Simulation summary

According to PBE, Ti₂CdPb (space group Pmmm) (under biaxial strain of +1.5% in the (001) plane) has a density of states N(E) averaged over approximately E_F ± 0.2 eV of 0.884 states/eV per atom, a Fermi-surface average of v_F of 3.057 10⁵ m/s, a strain-induced change in total energy of 4.561 meV atom⁻¹ and an average in-plane stress (tensile positive) of 2.423 GPa.

According to PBEsol, NaZn₂ (space group Fd3̄m) (at 2.5 GPa) (remark: doubtful) has a density of states N(E) averaged over approximately E_F ± 0.2 eV of 0.300 states/eV per atom.

At the PBEsol level, HfCd2 (space group Fd-3m) (on the lattice of HfZn2) shows a density of states N(E) averaged over approximately E_F ± 0.2 eV of 1.145 states/eV per atom, an arithmetic mean of the Voigt and Reuss shear moduli of 115.0 GPa, an E_VRH of 307.0 GPa, an elastic stiffness constant C11 of 453.1 GPa, an elastic stiffness constant C12 of 238.8 GPa and an elastic stiffness constant C44 of 120.5 GPa.

According to LDA, CoNi₃Ge₂Si₂ (space group P4mm) (-1.6% [001] uniaxial strain) has a density of states N(E) averaged over approximately E_F ± 0.2 eV of 0.234 states/eV per atom.

At the LAK level, CrMoN₂ (space group R3̄m) (in the CrNbN₂ lattice) shows a density of states N(E) averaged over approximately E_F ± 0.2 eV of 0.474 states/eV per atom, a Fermi-surface average of v_F of 3.850 10⁵ m/s, a spin polarisation in the vicinity of the Fermi level of 21.68 % and a largest atomic spin magnetic moment of 2.752 μ_B.

According to PBE, Al₂B₂N₃As (space group Pmm2) has a density of states N(E) averaged over approximately E_F ± 0.2 eV of 0.162 states/eV per atom.

According to PBEsol, Ru₂Co (space group P3̄m1) has a density of states N(E) averaged over approximately E_F ± 0.2 eV of 0.969 states/eV per atom, a spin polarisation in the vicinity of the Fermi level of -6.81 %, a largest atomic spin magnetic moment of 1.355 μ_B, a Drude ħω_p (rms average over x, y and z) of 6.699 eV, an in-plane Drude plasma frequency of 7.011 eV and a Drude ħω_p (c-axis component) of 6.027 eV.

At the PBEsol level, La₂Mn₃AuSi₄ (space group P4̄m2) (under biaxial strain of +1.5% in the (001) plane) shows a density of states N(E) averaged over approximately E_F ± 0.2 eV of 0.668 states/eV per atom, a spin polarisation in the vicinity of the Fermi level of -9.86 % and a largest atomic spin magnetic moment of 3.012 μ_B.

According to PBE, ZnInGe (space group F4̄3m) (in the LiInGe lattice) has a density of states N(E) averaged over approximately E_F ± 0.2 eV of 0.498 states/eV per atom and a Fermi-surface average of v_F of 9.310 10⁵ m/s.

At the PBE level, CaAl₂C₂ (space group P2/m) shows a density of states N(E) averaged over approximately E_F ± 0.2 eV of 0.274 states/eV per atom.

At the LAK level, europium(II) oxide (space group Fm3̄m) (+1% [111] uniaxial strain) (remark: doubtful) shows a density of states N(E) averaged over approximately E_F ± 0.2 eV of 0.415 states/eV per atom and a spin polarisation in the vicinity of the Fermi level of 90.44 %.

According to PBE, zinc silicon nitride (space group P6̄m2) has a density of states N(E) averaged over approximately E_F ± 0.2 eV of 0.279 states/eV per atom and a Fermi-surface average of v_F of 5.109 10⁵ m/s.

According to SCAN, HfNbTa₂Si₂ (space group Amm2) (at 6 GPa) has a density of states N(E) averaged over approximately E_F ± 0.2 eV of 0.634 states/eV per atom.

According to r2SCAN, hexagonal nickel monosulfide (+2.4% (112̄0) biaxial strain, out-of-plane dimension fixed) has a density of states N(E) averaged over approximately E_F ± 0.2 eV of 0.623 states/eV per atom.

According to LDA, ZrSnS₃Se (space group P3m1) (remark: doubtful) has a density of states N(E) averaged over approximately E_F ± 0.2 eV of 0.214 states/eV per atom.

According to PBE, AuCuSn₂ (space group P3̄m1) (under biaxial strain of +0.8% in the (0001) plane) has a density of states N(E) averaged over approximately E_F ± 0.2 eV of 0.343 states/eV per atom, a Fermi-surface average of v_F of 10.98 10⁵ m/s, a strain-induced change in total energy of 1.099 meV atom⁻¹ and an average in-plane stress (tensile positive) of 1.064 GPa.

At the rSCAN level, LiMg2Hg (space group Fm-3m) (on the lattice of LiMg2Tl) shows a density of states N(E) averaged over approximately E_F ± 0.2 eV of 0.251 states/eV per atom and a Fermi-surface average of v_F of 11.54 10⁵ m/s.

At the SCAN level, Ba₂RuSnO₆ (space group Fm3̄m) (at 6 GPa) (remark: doubtful: the run may have ended in a false, metastable or unconverged electronic or spin state) shows a density of states N(E) averaged over approximately E_F ± 0.2 eV of 0.852 states/eV per atom and a largest atomic spin magnetic moment of 0.000 μ_B.

At the optB88-vdW level, Hf3TiN4 (space group R-3m) shows a density of states N(E) averaged over approximately E_F ± 0.2 eV of 0.324 states/eV per atom.

According to PBEsol, TiNbC₂ (space group P4/mmm) has a density of states N(E) averaged over approximately E_F ± 0.2 eV of 0.324 states/eV per atom and a Fermi-surface average of v_F of 6.187 10⁵ m/s.

According to PBEsol, AuNiPdSn (space group P3m1) (remark: doubtful) has a density of states N(E) averaged over approximately E_F ± 0.2 eV of 0.589 states/eV per atom.

According to PBE, Si2C3 (space group R3m) (at 6 GPa) has a density of states N(E) averaged over approximately E_F ± 0.2 eV of 0.064 states/eV per atom.

At the PBE level, Fe₄Co (space group Fmmm) (-1% [010] uniaxial strain) shows a density of states N(E) averaged over approximately E_F ± 0.2 eV of 0.820 states/eV per atom, a spin polarisation in the vicinity of the Fermi level of 2.20 %, a largest atomic spin magnetic moment of 2.483 μ_B, a strain-induced change in total energy of 0.860 meV atom⁻¹ and a uniaxial tensile stress (negative in compression) of -2.286 GPa.

According to LDA, LiCaAlP₂ (space group Pmmm) (-2.25% (001) biaxial strain, out-of-plane dimension fixed) has a density of states N(E) averaged over approximately E_F ± 0.2 eV of 0.450 states/eV per atom and an average in-plane stress (tensile positive) of -2.787 GPa.